Simulation summary

* In2MoS2 (P-3m1): r2SCAN+rVV10 volumetric mass density 6.12 g cm⁻³, energy above the convex hull of competing phases 20 meV/atom, crystal binding energy relative to isolated atoms 4.07 eV atom⁻¹, electronic density of states at the Fermi level N(EF) 0.21 per eV per atom
* ScZrN2 (P4/mmm): GGA-PBEsol volumetric mass density 5.96 g cm⁻³, electronic density of states at the Fermi level N(EF) 0.22 per eV per atom
* GeF2 (germanium difluoride) (P41212): r²SCAN volumetric mass density 3.72 g cm⁻³, energy above the convex hull of competing phases 12 meV/atom, crystal binding energy relative to isolated atoms 4.05 eV atom⁻¹; vs measured: GeF2 (P212121): cohesive energy 4.19 eV per atom (heats of formation); GeF2 (orthorhombic, P212121): density 3.64 g/cm³ (298 K)
* Na5I3Br2 (Immm): r2SCAN+rVV10 volumetric mass density 3.64 g cm⁻³, energy above the convex hull of competing phases 12 meV/atom, crystal binding energy relative to isolated atoms 2.89 eV atom⁻¹